Computed values

With r²SCAN+U, we obtain for tetragonal MnCa4O5 (space group I4/m) a magnetic moment of 0.00 μB/atom. Calculations on rhombohedral AgLiF2 (space group R-3m) with AFQMC on the volume (with the RPA's size correction) yield an AFQMC bulk modulus of 62.7 GPa, an equilibrium volume V0 from auxiliary-field QMC of 12.12 Å³/atom and a relative change in cell volume on going from DFT to auxiliary-field QMC of 4.6 %. Calculations on trigonal Ir3Si2 (01-11) (space group P-3m1) with r2SCAN yield an E_vac − EF of 4.86 eV. Calculations on Mn3Pt5 (space group Cmmm) with r2SCAN yield an E_f of -0.64 eV per atom.